First-principles data

Cd3Zn3S2Se4 [Cm]
functional: HSEsol
computed band gap: 1.89 eV

Co2PtAl4 [Imm2]
functional: DFT (PBEsol)
computed band gap: 0.00 eV